low-density a-InGaZnO4 (ρ = 4.75 g/cm³), O atom (neighbours Zn at 1.85 Å (which has 3 O), Ga at 1.90 Å (4 O), In at 2.12 Å (3 O); 2.68 Å from the defect) at an O vacancy (charge 0; the missing O was bonded to 2 In and 1 Zn; nearest metals In at 2.1 Å, In at 2.2 Å, Zn at 2.5 Å, Zn at 2.8 Å and Zn at 3.6 Å) | LAK ΔSCF on r2SCAN geometries (remark: not checked against measurements; a learned potential made the glass) | core-level O 1s binding-energy shift (relative to its element's mean in the defect-free film) 0.34 eV